Relaxed structures from a DFT study of the etch step (*P)2(*PBr)InBr → the surface without it + InBr(g) (InBr leaving; once the site has reacted with 1 Br2) on bare InP(110)

They can include metastable forms and reference structures, such as a clean host or a free molecule. Learned potentials proposed many of the starting structures, and made any amorphous part.

A slab (Br2In30P30), relaxed in r2SCAN+rVV10 with the first 24 atoms held:
62
Lattice="12.4857 0 0 0 11.7716 0 0 0 22.5" pbc="T T F"
P 2.082 1.655 6
P 6.243 1.657 6.001
P 10.404 1.655 6
P 2.081 7.543 6.002
P 6.243 7.545 6.001
P 10.405 7.543 6.002
In 0 0.414 6.651
In 4.163 0.413 6.651
In 8.323 0.413 6.651
In 0 6.3 6.651
In 4.162 6.301 6.651
In 8.323 6.301 6.651
In 2.083 2.927 8.23
In 6.243 2.928 8.231
In 10.403 2.927 8.23
In 2.08 8.813 8.234
In 6.243 8.815 8.232
In 10.406 8.813 8.234
P 0 4.403 8.308
P 4.162 4.407 8.311
P 8.323 4.407 8.311
P 0 10.293 8.313
P 4.161 10.292 8.313
P 8.325 10.292 8.313
P 6.238 1.454 10.331
P 2.077 1.502 10.384
P 10.413 1.496 10.39
In 0.006 5.885 10.394
In 4.156 5.915 10.39
In 8.325 5.917 10.385
P 2.073 7.406 10.397
P 6.241 7.414 10.41
P 10.417 7.398 10.388
In 0.007 11.762 10.41
In 4.133 11.759 10.413
In 8.344 11.767 10.391
In 6.224 2.997 12.341
P 8.334 4.397 12.444
In 10.419 2.929 12.528
P 0.023 4.382 12.458
P 4.142 4.424 12.472
P 0.009 10.298 12.512
P 4.158 10.336 12.508
P 8.322 10.262 12.463
In 2.105 2.878 12.557
In 2.105 8.81 12.572
In 6.199 8.809 12.602
In 10.425 8.791 12.56
In 8.515 0.345 14.124
In 0.006 6.276 14.118
In 8.306 6.266 14.129
In 0.023 0.43 14.176
In 4.168 6.297 14.177
P 6.205 1.414 14.373
In 3.921 0.07 14.566
P 2.05 1.728 14.825
P 10.439 1.716 14.818
P 2.07 7.525 14.796
P 6.259 7.527 14.815
P 10.4 7.5 14.773
Br 6.342 2.948 16.012
Br 4.29 10.42 16.604

A slab (Br2In30P30), relaxed in r2SCAN+rVV10 with the first 24 atoms held:
62
Lattice="12.4857 0 0 0 11.7716 0 0 0 25" pbc="T T F"
P 2.082 1.655 6
P 6.243 1.657 6.001
P 10.404 1.655 6
P 2.081 7.543 6.002
P 6.243 7.545 6.001
P 10.405 7.543 6.002
In 0 0.414 6.651
In 4.163 0.413 6.651
In 8.323 0.413 6.651
In 0 6.3 6.651
In 4.162 6.301 6.651
In 8.323 6.301 6.651
In 2.083 2.927 8.23
In 6.243 2.928 8.231
In 10.403 2.927 8.23
In 2.08 8.813 8.234
In 6.243 8.815 8.232
In 10.406 8.813 8.234
P 0 4.403 8.308
P 4.162 4.407 8.311
P 8.323 4.407 8.311
P 0 10.293 8.313
P 4.161 10.292 8.313
P 8.325 10.292 8.313
P 6.239 1.453 10.33
P 2.077 1.501 10.384
P 10.414 1.495 10.39
In 0.006 5.885 10.394
In 4.156 5.916 10.39
In 8.324 5.917 10.385
P 2.072 7.406 10.397
P 6.241 7.415 10.411
P 10.416 7.397 10.389
In 0.007 11.761 10.41
In 4.134 11.759 10.412
In 8.345 11.767 10.391
In 6.222 2.995 12.342
P 8.333 4.395 12.445
In 10.419 2.928 12.528
P 0.022 4.382 12.458
P 4.142 4.424 12.472
P 0.009 10.299 12.512
P 4.157 10.336 12.508
P 8.321 10.263 12.464
In 2.104 2.879 12.558
In 2.105 8.81 12.573
In 6.198 8.809 12.605
In 10.424 8.791 12.56
In 8.515 0.345 14.126
In 0.005 6.276 14.119
In 8.306 6.264 14.13
In 0.023 0.43 14.177
In 4.167 6.296 14.176
P 6.204 1.413 14.375
In 3.921 0.069 14.565
P 2.05 1.727 14.825
P 10.438 1.716 14.819
P 2.069 7.524 14.796
P 6.258 7.525 14.815
P 10.399 7.499 14.772
Br 6.338 2.95 16.013
Br 4.28 10.416 16.602

A slab (BrIn29P30), relaxed in r2SCAN+rVV10 with the first 24 atoms held:
60
Lattice="12.4857 0 0 0 11.7716 0 0 0 25" pbc="T T F"
P 2.082 1.655 6
P 6.243 1.657 6.001
P 10.404 1.655 6
P 2.081 7.543 6.002
P 6.243 7.545 6.001
P 10.405 7.543 6.002
In 0 0.414 6.651
In 4.163 0.413 6.651
In 8.323 0.413 6.651
In 0 6.3 6.651
In 4.162 6.301 6.651
In 8.323 6.301 6.651
In 2.083 2.927 8.23
In 6.243 2.928 8.231
In 10.403 2.927 8.23
In 2.08 8.813 8.234
In 6.243 8.815 8.232
In 10.406 8.813 8.234
P 0 4.403 8.308
P 4.162 4.407 8.311
P 8.323 4.407 8.311
P 0 10.293 8.313
P 4.161 10.292 8.313
P 8.325 10.292 8.313
P 2.027 1.454 10.276
In 4.106 0.002 10.382
P 6.218 1.466 10.374
P 10.387 1.5 10.389
In 0.065 5.841 10.426
In 4.235 5.887 10.419
In 8.303 5.965 10.376
P 2.135 7.36 10.367
P 10.442 7.36 10.383
In 12.425 11.737 10.387
In 8.311 11.763 10.409
P 6.217 7.543 10.514
P 8.458 4.388 12.363
P 12.373 10.142 12.373
In 2.36 2.661 12.475
In 6.403 2.897 12.483
In 10.595 2.948 12.518
P 0.26 4.286 12.491
P 4.281 4.344 12.501
In 2.03 8.789 12.49
In 10.275 8.705 12.576
P 8.297 10.367 12.563
P 3.801 10.665 12.658
In 6.077 9.06 12.778
In 0.408 0.221 13.968
P 2.969 0.522 14.034
In 8.24 6.138 14.15
In 12.483 6.228 14.098
In 4.126 6.287 14.115
In 8.818 0.507 14.158
P 10.951 1.654 14.75
P 2.047 7.531 14.737
P 6.656 1.698 14.758
P 10.357 7.391 14.773
P 6.201 7.508 14.803
Br 7.453 3.541 15.903
